Simulation summary

crystal & space group & case & theory & mean lattice thermal conductivity at 300 K by the Boltzmann equation in a learned potential [W/(m K)] & lattice thermal conductivity in its best direction at 300 K by the Boltzmann equation in a learned potential [W/(m K)] & lattice thermal conductivity in its worst direction at 300 K by the Boltzmann equation in a learned potential [W/(m K)] & ratio of the best direction's lattice thermal conductivity to the worst's at 300 K by the Boltzmann equation in a learned potential & mean lattice thermal conductivity with one isotope of each element at 300 K by the Boltzmann equation in a learned potential [W/(m K)] & mean width of the phonons, as a share of their frequency, at 300 K by the Boltzmann equation in a learned potential [%] \\
\hline
Sr$_{2}$K$_{3}$As$_{3}$ & I4cm & temperature: 300 & Boltzmann equation in PET-MAD, on a structure that the potential relaxed and DFT didn't & 1.06 & 1.26 & 0.67 & 1.87 & 1.06 & 2.4 \\